Calculated properties

HSE06 on r2SCAN geometries run on a-In–Ga–Zn–O with cation ratio In:Ga:Zn = 1:3:6, O atom (bonded to 1 Ga and 3 Zn; to 1 Ga and 2 Zn without the defect; 3.78 Å from the defect) at an O vacancy holding one H (charge -1; as H on metal; the missing O was bonded to 2 Ga and 1 Zn; nearest metals Ga at 1.8 Å, Zn at 2.0 Å, Ga at 2.4 Å, Zn at 2.5 Å and Zn at 3.1 Å) (remark: such values missed their lab check; a learned potential made the glass; it may ionize in a larger cell; metals trap two of the electrons, and in HSE06 such forms are almost never as stable as charge +1; the sign means little, as η is near 1) finished: ¹⁷O C_Q = -2.50 MHz
HSE06 (relaxed in HSE06) run on interstitial O in amorphous Ga-Zn-O with an Ga/Zn atomic ratio of 1/5, Fermi energy at E_C, chemical potential set by ½O2 (remark: a learned potential made the glass; not checked against measurements, and a related check on crystals missed) finished: site-to-site variation (standard deviation) of ΔH_f for the defect with charge 0 = 0.14 eV, site-to-site variation (standard deviation) of ΔH_f for the defect with charge -1 = 0.28 eV, site-to-site variation (standard deviation) of ΔH_f for the defect with charge -2 = 0.20 eV
PBE0-D3(BJ)//ωB97X-D3(BJ) run on the gas-phase dissociative ionization e⁻ + OsBr3 → OsBr2⁺ + Br + 2 e⁻ (remark: not checked against measurements) finished: E_th (thermochemical, 0 K) = 11.54 eV
r2SCAN run on a-In–Ga–Zn–O with cation ratio In:Ga:Zn = 3:2:1, In atom (bonded to 6 O at 2.05 to 2.44 Å), undefected host, quenched structure no. 2 (remark: such values missed their lab check, which had only other elements; a learned potential made the glass; the sign means little, as η is near 1) finished: ¹¹⁵In NQCC (C_Q) = 326 MHz, asymmetry parameter of the nuclear quadrupole interaction = 0.90
transition-state theory on rev-vdW-DF2//r2SCAN+rVV10 run on bare Ru(0001), RuO4 adsorbed on a full inhibitor layer of benzenethiol (bound by PhSH → C6H5* + S* + ½ H2; 1.9 per nm²), 1.57 nm² cell, gas at 10 Pa (remark: not checked against measurements; the inhibitors move aside, over an unknown barrier; with estimated vibrations) finished: lg θ_eq for molecular adsorption at 250 °C, with no reactions considered = 0.0
B2GP-PLYP-D3(BJ)//ωB97X-D3(BJ) run on the gas-phase dissociative ionization e⁻ + GeCl2(NMe2) → GeCl2 + NMe2⁺ + 2 e⁻ (remark: not checked against measurements; a ground state's spin is unsure; the ion is taken intact, though it has a lower isomer) finished: E_th (thermochemical, 0 K) = 10.12 eV
PBEsol ΔSCF on r2SCAN+rVV10 geometries run on bare RuAl(110), Mo atom (in Cl3MoO; bonded to O and 3 Cl, and to 2 Ru of the surface) of reacted MoOCl4 (split into Cl3MoO (on Al and Ru) and Cl (on Al and Ru)), coverage 1.00 per nm² (remark: its lab check passed, but had no case like this; its calibration, in a metal, may not carry over; other products may be lower; less sure for a transition metal in a compound) finished: Mo 3d5/2 BE (vs. E_F, one-point calibration to experiment) = 229.10 eV
PBEsol run on Si(110) slab with H atoms on the remaining surface sites, band of the symmetric Ge-H stretch of GeH3 bonded to Si (one mode per cell) at the reacting site after the step GeH4(g) → GeH3* + H* (at two bonded surface atoms (bare Si and bare Si)), 1.3 nm² surface cell (remark: the product may have lower forms) finished: d_avg of the bonds involved in the stretching mode = 1.539 Å
HSE06 on r2SCAN geometries run on amorphous InGaZnO4, Ga atom (with a share of the trapped electrons; neighbours O at 1.91 and 1.98 Å; nearest metal Zn at 2.57 Å; 2.39 Å from the defect) at an O vacancy holding one H (charge -1; as H on metal; the missing O was bonded to 3 In and 1 Ga; nearest metals In at 2.1 Å, In at 2.3 Å, Ga at 2.4 Å, In at 2.6 Å and Ga at 3.7 Å) (remark: such values missed their lab check; a learned potential made the glass; metals trap two of the electrons, and in HSE06 such forms are almost never as stable as charge +1; the sign means little, as η is near 1) finished: ⁷¹Ga quadrupole coupling constant (C_Q) = -41.7 MHz, asymmetry parameter of the nuclear quadrupole interaction = 0.92
PBEsol + Boltzmann transport with a constant mean free path run on nickel monosilicide [#59], r2SCAN-optimized geometry with lattice parameters a < b < c (remark: not checked against measurements) finished: orbital magnetoresistance with the field perpendicular to the current (three-axis average, field × mean free path = 100 T nm) = 0.73 %, orbital magnetoresistance with the field perpendicular to the current (three-axis average, field × mean free path = 1000 T nm) = 30 %, orbital magnetoresistance with field parallel to current (average of three axes, B times mean free path = 100 T nm) = 0.41 %, orbital magnetoresistance with field parallel to current (average of three axes, B times mean free path = 1000 T nm) = 12 %
r2SCAN+rVV10 run on free-standing 2H-WS2 monolayer with an adsorbed Si atom (remark: the carrier is lower when delocalised; such values missed their lab check) finished: (0/-) acceptor level above the valence band = 2.38 eV, (0/-) acceptor level below the conduction band = -0.40 eV, charge-state transition energy E(0/-1) on the absolute vacuum scale = -3.57 eV
r2SCAN run on F on O's site in amorphous In-Ga-Zn oxide (In:Ga:Zn = 2:1:3), at an O site originally bonded to Zn at 1.98 Å, Zn at 2.02 Å, In at 2.07 Å, In at 2.23 Å, Fermi level at the conduction band minimum, against ½F2 and ½O2 (remark: a learned potential made the glass; not checked against measurements; one site in one model) finished: charged-state formation energy (q = +1) = -0.98 eV
ωB97M-V//r2SCAN+rVV10 run on 2,2,6,6-tetramethyl-3,5-heptanedione (enol) adsorbed on amorphous SiO2 with 4.1 Si-CH3 per nm², non-dissociative adsorption, θ = 0.34 nm⁻² (remark: not checked against measurements; one small patch, and a learned potential made the glass; at best metastable, as a reacted form is lower in r2SCAN+rVV10) finished: ΔE_ads (negative means binding) = -0.82 eV
r2SCAN run on substitutional copper on an zirconium site in a-ZrB2, mean across local environments, one per site (remark: not checked against measurements; a learned potential made the glass) finished: E_f of the substitutional defect relative to bulk Cu and bulk Zr = 2.54 eV
harmonic transition-state theory on RPBE//rev-vdW-DF2 run on NbF4(a) → NbF3(a) + F(a) on the Si-terminated (10-12) face of NbSi2 (remark: the surface itself rearranges) finished: log10 k_f(200 °C) in s⁻¹ = 5.6, log10 k_f(300 °C) in s⁻¹ = 6.8, log10 k_f(400 °C) in s⁻¹ = 7.6, 300 °C reverse rate constant per site at unit coverages, log10(k/s⁻¹) = 7.6
r2SCAN run on aluminum nitride [#186], ordered alloy with tin at a site fraction x = 1/8 on the aluminum sublattice, WZ structure, P3m1 Al7SnN8 cell, charge state q = 0, tension ∥ [0001], other σ_ij = 0 (remark: run without spin, though a magnetic state lies lower at the highest stress) finished: [2-1-10] lateral strain at a longitudinal tensile strain of 11.9% = -1.6 %, [2-1-10] lateral strain at a longitudinal tensile strain of 12.5% = -1.6 %
DD-PBE0 on HSE06 geometries run on β-silicon nitride, P_Si–H_i complex, charge -1, spin 1/2, about C1 symmetry, nucleus: Si with 4 N at 1.72 to 1.74 Å, 2.59 Å from the atom with the most spin (remark: this charge is never the stable one; the isotropic part lacks core polarization) finished: isotropic hyperfine constant a(²⁹Si) = -15.5 MHz, A_dip(²⁹Si) (A∥ = A_iso + 2A_dip) = -1.61 MHz
DD-r2SCAN run on hexagonal La2O3 [P-3m1], Al on La's site, net spin 0 μB at charge 0 and 1 μB at charge -1 (remark: depends on the cell's size; from an extrapolated curve; such barriers missed their lab check, and real ones can be far lower) finished: classical electron capture barrier at charge 0 from the configuration coordinate diagram = 0.02 eV, electron capture barrier from Marcus theory (initial charge state 0) = 0.02 eV
ωB97M-V/SMD//B3LYP-D4 run on aqueous reaction HF + [Si(OH)3(OAl(OH)3)]⁻ → SiF(OH)3 + [Al(OH)4]⁻, 1 molar in pure water, molecules treated as undissociated, explicit solvent omitted (remark: checked against only a few measurements; the continuum hydrates HF too weakly; continuum solvation is poor at so high a charge) finished: Gibbs free energy change for the reaction at 25 °C = -10.3 kJ/mol, change in electronic energy on reaction = 7.0 kJ/mol
PBE0-D3(BJ) on r2SCAN+rVV10 geometries run on fluorine-doped silicate glass (SiOF) with 7 at% F (Si36F8O68 supercell), one HF molecule, passing through a ring of 8 Si and 8 O at one periodic cell's bottleneck, centred 2.23 Å from the nearest atom of the undisturbed structure, closest contact 1.76 Å between H of the gas and O of the glass (remark: not checked against measurements; the glass is a bond-switching model) finished: E_TS − E_gas for permeation (TS: highest point of the easiest path through the glass, gas: free-gas reference state) = 0.00 eV, bottleneck energy of the easiest diffusion path through the glass, relative to the most stable site = 0.36 eV
r2SCAN with semicore states run on amorphous In-Ga-Zn oxide (In:Ga:Zn = 5:1:6), Zn atom (bonded to 4 O at 1.91 to 2.07 Å), defect-free, quenched sample 2 (remark: such values missed their lab check; a learned potential made the glass) finished: ⁶⁷Zn quadrupole coupling constant (C_Q) = 32.2 MHz
scalar-relativistic r2SCAN run on an isolated pair of neutral Se and Ta atoms, lowest electronic state found finished: HOMO energy at 0.8 Å = -3.87 eV, HOMO energy at 0.9 Å = -4.05 eV, HOMO energy at 1 Å = -3.97 eV, HOMO energy at 1.1 Å = -4.19 eV, HOMO energy at 1.2 Å = -3.98 eV, HOMO energy at 1.3 Å = -4.09 eV
r2SCAN+rVV10 run on freestanding (101)-oriented tetragonal HfO2 (P42/nmc) thin film with a thickness of 5 cation layers, indexed with a = 3.6 Å, b = 3.6 Å, c = 5.2 Å, coverage of 3 HCl per 45 Å² on each surface (remark: the same calculation in HSE06 missed its lab check; it may have no barrier to the lower form; some molecules are loosely bound and turn easily; sensitive to the arrangement of H; only metastable; the k-mesh can miss a band edge) finished: average bulk-referenced IP of the two surfaces = 8.52 eV
ωB97X-D3(BJ) run on gaseous TaCl2I⁺, doublet, cation of: dichloroiodotantalum finished: tantalum–chlorine distance (centre to ligand) = 2.207 Å, Ta–I interatomic distance = 2.519 Å, θ_Cl-Ta-Cl = 122 deg, Cl–Ta–I angle = 119 deg
r2SCAN+rVV10//rev-vdW-DF2 run on reaction Ti(CH3)2Cp2* + H* → Ti(CH3)2(Cp)* + CpH* on Si-terminated C54-TiSi2(111) (remark: the same calculation in rev-vdW-DF2 missed its lab check; only an estimate, as no saddle converged) finished: E_act vs. separately adsorbed reactants = 2.16 eV
harmonic transition-state theory on optB88-vdW//rev-vdW-DF2 run on the reaction Si2H6* + I* → SiH3SiH2* + HI* on Si-terminated TaSi2(10-12) (remark: the same calculation in rev-vdW-DF2 missed its lab check on barriers) finished: 300 °C reverse rate constant per site at unit coverages, log10(k/s⁻¹) = 12.8
CCSD(T)//ωB97X-D3(BJ) run on the gas-phase ion-pair formation e⁻ + SiCl2(NEtMe) → SiCl2⁻ + NEtMe⁺ (rearranged) + e⁻ (remark: not checked against measurements) finished: E_th (thermochemical, 0 K) = 6.33 eV
PBE0-D3(BJ)//ωB97X-D3(BJ) run on gaseous Zr(NH2), name: amidozirconium (remark: not checked against measurements; a ground state's spin is unsure) finished: vertical ionisation energy (VIE) = 5.91 eV, adiabatic ionization energy = 5.89 eV, adiabatic electron affinity = 0.58 eV
r2SCAN-D4//PBE0-D3(BJ) run on gas-phase reaction SnMe4 + HF → SnMe3F + CH4 (remark: not checked against measurements) finished: enthalpy of reaction at 298 K = -111.4 kJ/mol
HSE06-D3(BJ)//r2SCAN+rVV10 run on (0001) surface of LaF3, reaction La* + 3 F* + 2 SiI4(g) → La vacancy + LaFI2(g) + 2 SiFI3(g) at a top La atom (originally bonded to 9 F), 1.33 nm² supercell (remark: r2SCAN+rVV10 missed its lab check on which materials etch) finished: overall reaction energy per atom removed = 4.99 eV
PBEsol run on hydroxylated α-Al2O3(0001), with 15.3 bridging OH per nm², band of the Al-O stretch of OH bonded to two Al (mixed with the motion of the slab's own bonds; 3 modes per cell) at the reacting site after the step O-H* + HfCl4 → O-HfCl3* + HCl, 1.4 nm² cell (remark: such values missed their lab check in r2SCAN+rVV10; the product may have lower forms; less sure, as it couples to atoms that were held) finished: intensity-weighted harmonic frequency ΣI_iω_i/ΣI_i = 679 cm⁻¹
LAK on r2SCAN geometries run on amorphous ternary oxide containing indium and zinc in a mole ratio of 1 to 2, O vacancy (charge +1; the missing O was bonded to 2 In and 1 Zn; nearest metals Zn at 1.7 Å, In at 2.1 Å, In at 2.1 Å, Zn at 2.9 Å and Zn at 3.2 Å) (remark: not checked against measurements; a learned potential made the glass; this form is never the stable one in HSE06) finished: rms width of the whole ESR spectrum from In, Ga and H hyperfine coupling = 63.9 mT, standard deviation σ of the entire In, Ga and H hyperfine pattern in ESR after removing the nucleus with the largest contribution = 8.8 mT, spin PR (fraction of the ~160-atom supercell) = 0.091